DFT results

compound & symmetry & method & net moment [μB/atom] \\
\hline
CaRhPdGe2 & I-4m2 & r2SCAN & 0.00 \\
ScFeB2 & Pnma & r2SCAN & 0.27 \\